Computed values

Task: estimate the r2SCAN with HSE06 band edges result for Si on B's site in Rb2SbB3O8 (P21/c) (site 4e at 0.1 0.17 0.71, in the growth that favours it most) (remark: further charges may be stable).
Answer: ΔE_f(q = +1) with the Fermi energy at the VBM -2.39 eV

Task: estimate the HSE06 result for the (C_Si–v_Si) defect complex in 4H-SiC (P63mc) (remark: C_Si–v_Si(+1) can rearrange into a lower defect; C_Si–v_Si can rearrange into a lower defect).
Answer: (+/0) charge transition level above the VBM 0.40 eV and donor ionization energy (+/0) 2.74 eV

Q: What does HSE06 give for O on N's site next to P on Si's site in beta-Si3N4 (P63/m) (remark: some electrons of O_N–P_Si(-4) may be the host's own; O_N–P_Si(-4) may not be converged)?
A: The metastable (3-/4-) charge transition level above the VBM is 4.87 eV and the metastable (3-/4-) charge transition level below the CBM is 0.91 eV.

Task: estimate the HSE06 result for the (110) facet of tetragonal MgInGaTe4 (I-4) (half a plane of MgGa termination above Te, from the bulk band edges).
Answer: IP 5.85 eV

Task: estimate the r2SCAN+rVV10 result for the (110) surface of CdSnSbAs (Cc) (ending in half a plane of Sb over Cd and, on the other side, ending in half a plane of Sb over Cd, Sb and Sn).
Answer: mean specific surface energy 0.64 J/m^2 and mean direction-averaged surface stress (tensile positive) 1.5 N/m

Q: What does PBE0 give for the (C_O–Ge_Ga) defect complex in beta-Ga2O3 (remark: C_O–Ge_Ga(+5) may not be converged; the host may rearrange around C_O–Ge_Ga(+5))?
A: The pair binding energy (> 0 is attractive) for C_O^{4+} + Ge_Ga^{+} → (C_O–Ge_Ga)^{5+} is -1.61 eV.

Task: estimate the r2SCAN+rVV10 with HSE06 band edges result for the point defect Te_Bi in orthorhombic Ba2CaBi2 (Cmc21) (under growth conditions most conducive to the defect, on the 4a site at (0, 0.18, 0.74)).
Answer: ΔE_f(q = +1) with the Fermi energy at the VBM -0.07 eV and ΔE_f(q = 0) with the Fermi energy at the VBM 1.27 eV

Task: estimate the HSE06 result for F on Te's site in ZrGeTe4 (Cmc21) (site 4a at 0 0.22 0.42) (remark: further charges may be stable).
Answer: (+/0) charge transition level above the VBM 0.72 eV and donor ionization energy (+/0) 0.02 eV

Task: estimate the r²SCAN result for a vacancy of O next to interstitial H in rutile TiO2 (P42/mnm) (remark: sensitive to the host's soft mode; v_O–H_i(+3) may not be converged).
Answer: pair binding energy (> 0 is attractive) for v_O^{2+} + H_i^{+} → (v_O–H_i)^{3+} -0.02 eV

Q: What does r²SCAN give for the (110) facet of tetragonal CuMnFeS4 (P4122) (half a plane of Cu termination above Mn2Fe2S8)?
A: The on-site magnetic moment μ of the outermost Mn atoms is 3.55 μ_B and the on-site magnetic moment μ of the outermost Fe atoms is 3.09 μ_B.

Task: estimate the r2SCAN+rVV10 result for the (100) facet of monoclinic Ba19In9N9 (C2/m) (2 Ba termination above N and, on the other side, Ba termination above In).
Answer: mean specific surface energy 0.62 J/m^2 and mean direction-averaged surface stress (tensile positive) 0.4 N/m

Task: estimate the r2SCAN with HSE06 band edges result for the point defect Ca_i in double perovskite Ca3WO6 (remark: further charges may be stable).
Answer: (2+/+) charge transition level above the VBM 3.70 eV and (2+/+) charge transition level below the CBM 0.98 eV

Task: estimate the r2SCAN with HSE06 band edges result for the point defect Cl_S in orthorhombic YCuS2 (Pnma) (Wyckoff position 4c at (0.3, 0.25, 0.26), growth conditions giving the defect its lowest formation energy) (remark: further charges may be stable).
Answer: ΔE_f(q = +1) with the Fermi energy at the VBM -0.54 eV, ΔE_f(q = -1) with the Fermi energy at the VBM 4.61 eV and ΔE_f(q = -3) with the Fermi energy at the VBM 10.89 eV

Task: estimate the r2SCAN+rVV10 with HSE06 band edges result for the point defect La_Ba in rhombohedral Ba2SeS (R-3m) (remark: further charges may be stable).
Answer: (+/0) charge transition level above the VBM 2.87 eV and donor ionization energy (+/0) 0.04 eV

Q: What does r²SCAN give for the (0001) facet of hexagonal GdNiP (P63/mmc) (NiP termination above Gd)?
A: The workfunction is 5.10 eV.

Q: What does r²SCAN give for the (001) surface of Sr6Sc2Al4O15 (C2) (ending in half a plane of Sr over O, from the bulk band edges)?
A: The CBM depth below vacuum is -0.27 eV.